With transition-state theory on rev-vdW-DF2//r2SCAN+rVV10 (no better than guessing on published processes), we obtain for the initial uptake of tricarbonyl(trimethylenemethane)ruthenium after the inhibitor 1,3-dimethylimidazol-2-ylidene (100 Pa; a layer with a one-molecule gap in each cell wherever it stays) on bare Ru(0001) against SiOCH (modelled by methylated amorphous SiO2 with 2.8 Si-CH3 and 1.4 OH per nm²) (precursor at 10 Pa) (remark: this method missed its lab check on sticking probabilities; first steps on ideal surfaces, not a film's selectivity; one patch of a glass that a learned potential made; the limits are for a further step that takes 1 s or no time; the slab may have a lower form; this approach missed its lab check on selectivity; uptake on Ru(0001) is rough; uptake on SiOCH may be too low) a lower limit of log10 of the uptake-rate ratio Ru(0001)/SiOCH at 250 °C of 1.5, a lower limit of log10 of the uptake-rate ratio Ru(0001)/SiOCH at 350 °C of 1.2, an upper limit of log10(R_Ru(0001)/R_SiOCH) for uptake at 250 °C of 3.9 and an upper limit of log10(R_Ru(0001)/R_SiOCH) for uptake at 350 °C of 5.3.